DFT results

At the r²SCAN+D3(BJ)-ATM level, the (100) surface plane of tetragonal ZrPd7As2 (No. 139) (slab thickness = 4.0 Å) shows a work function of 4.6 eV.
According to rev-vdW-DF2, a free-standing 2D crystal of Ta2CS2 (tantalum carbosulfide) has a work function of 5.5 eV.
At the HSE06 level, the (001) surface of ScHfAg (Pnma) (6.0 Å film) shows a work function of 3.6 eV.
At the vdW-DF3-opt2 level, the (100) surface plane of monoclinic PtTe5 (No. 10) (slab thickness = 20.4 Å) shows a work function of 5.0 eV.
At the r2SCAN level, the (110) surface plane of tetragonal LiPdH (No. 123) (slab thickness = 9.7 Å) (remark: doubtful) shows a work function of 3.1 eV.
At the LDA level, the (100) surface plane of tetragonal CaPdAgSi2 (No. 119) (slab thickness = 8.4 Å) shows a work function of 3.9 eV.
According to PBEsol, a (110) film of CoGaGe (about 10 Å thick (on the ordered crystal's own axes), with Fe for the outermost Co) has a work function of 4.7 eV.
According to r2SCAN, the (001) surface plane of tetragonal HgCd2 (No. 139) (slab thickness = 13.0 Å) has a work function of 3.9 eV.
At the PBEsol level, the (110) surface of FePd2Au (P4/mmm) (3.9 Å film) shows a work function of 5.1 eV.
At the HSE06 level, a (100) film of Sc2Au2Zn3 (about 9 Å thick (on the ordered crystal's own axes)) shows a work function of 3.6 eV.
At the r2SCAN level, the (11-20) surface of ScCrAs2 (R-3m) (5.6 Å film) shows a work function of 4.5 eV.
According to PBEsol, the (010) surface plane of orthorhombic CoPt2Cu4 (No. 71) (slab thickness = 3.6 Å) has a work function of 4.9 eV.
At the HSE06 level, the (110) surface plane of tetragonal Mg5PdCu4 (No. 123) (slab thickness = 6.6 Å) shows a work function of 3.9 eV.
At the HSE06 level, a (100) film of TiCoPtGa (about 10 Å thick, with In for the outermost Ga) shows a work function of 4.3 eV.
At the PBEsol level, a film with its surfaces parallel to the (100) planes of Ir4Al (film thickness ~9 Å, {310}-oriented with respect to the parent cubic axes, Pt in place of the outermost Ir) shows a work function of 5.1 eV.
According to BEEF-vdW, the (11-20) surface plane of trigonal TiNiAl2 (No. 156) (slab thickness = 7.0 Å) has a work function of 3.9 eV.
According to PBEsol, the (110) surface plane of tetragonal Ti4IrAu (No. 123) (slab thickness = 6.4 Å) has a work function of 4.1 eV.
At the PBEsol level, a (100) film of IrB (about 8 Å thick, with Pt for the outermost Ir) shows a work function of 5.2 eV.
According to HSE06, the (110) surface plane of tetragonal Ti2WRu (No. 123) (slab thickness = 4.3 Å) has a work function of 4.2 eV.
According to WC, a film with its surfaces parallel to the (11-20) planes of Sc2SnN (thickness t ≈ 10 Å (ordered-cell indices), Lu substitution at the outermost Sc sites) has a work function of 2.6 eV.
At the SCAN+rVV10 level, the (100) surface of CaMgIn (Pnma) (7.7 Å film) shows a work function of 3.1 eV.
According to mBEEF, the (100) surface plane of monoclinic Rh2Cu5 (No. 15) (slab thickness = 11.4 Å) has a work function of 4.5 eV.
According to rVV10, the (001) surface plane of cubic CrAl12 (No. 204) (slab thickness = 11.2 Å) has a work function of 4.1 eV.
According to PBEsol, the (010) surface plane of orthorhombic TiW2NbO8 (No. 35) (slab thickness = 3.4 Å) has a work function of 5.1 eV.